First-principles data

compound & space group & case & functional & remark & result \\
\hline
silicon carbide (SiC) & P6₃mc & Si vacancy at the C-core 90° basal Shockley partial, 4H polytype, Burgers vector 1/3⟨1-100⟩, line along ⟨11-20⟩, glide plane (0001), core structure: glide set, with the double-period reconstruction, one defect per 12.3 Å of line & HSE06 on r2SCAN geometries & not checked against measurements; a neighbour fills the vacancy at the core or in the bulk & most stable charge state (at the core, Fermi level at mid-gap) 0.00 e; most stable charge state (in the bulk, Fermi level at mid-gap) 1 e; transition level above the bulk valence band (+2/+1, at the core) 1.27 eV; transition level above the bulk valence band (+1/0, at the core) 1.49 eV; transition level above the bulk valence band (0/-1, at the core) 1.98 eV; transition level above the bulk valence band (-1/-2, at the core) 2.47 eV \\
Zn atom dissolved interstitially in amorphous ZrO₂ & - & midgap Fermi level & DD-PBE0 on r2SCAN geometries & not checked against measurements; a learned potential made the glass & most stable charge state 2 e \\